According to HSE06, a substitutional Mn atom (Mn_Si) in elemental silicon (Si) (charge -1, spin 2, about Cs symmetry, nucleus: Si with 4 Si at 2.33 to 2.36 Å, 3.89 Å from the atom with the most spin, mean of 2 alike) (remark: may be spin-contaminated) has a Voronoi atomic spin population ρ of 0.014 electrons, a s-projected spin magnetization within the atom's PAW sphere of 0.002 electrons and a p-orbital spin population in the atom's PAW sphere of 0.004 electrons.